HSE06 on r²SCAN+rVV10 geometries predicts that a freestanding ZrO₂ membrane with (100) faces and 6 cation layers, derived from the polar oIII polymorph (Pca2_1) (polarization axis c, lattice free to relax in plane, areas based on the as-cleaved geometry, adsorbate-free) (remark: not checked against measurements; the film left that phase as it relaxed, and what it became depends on the search) has a surface excess energy per unit area relative to the parent crystal, averaged over both sides of 0.802 J/m² and an energy difference E − Em (m: bulk monoclinic P21/c phase) of 277.3 meV per cation. PBEsol on r²SCAN+rVV10 geometries gives a freestanding (110)-oriented tetragonal Hf₀.₅Zr₀.₅O₂ (P42/nmc) thin film with a thickness of 6 cation layers (planes indexed in a 3.6 × 3.6 × 5.2 Å lattice, alternating hafnium and zirconium planes, 2 Cl replacing oxygen at each of 1 site(s) per 26 Å² per face) (remark: not checked against measurements; the film left that phase as it relaxed, and what it became depends on the search) a surface excess energy per unit area, averaged over the top and bottom surfaces and referenced to the crystal and free HCl and H₂O at 0 K of 0.666 J/m², an energy measured from bulk monoclinic (P21/c) and reservoirs of free HCl and H₂O at 0 K of 288.3 meV per cation and a magnitude of the vacuum-level offset between the two faces of 0.10 eV.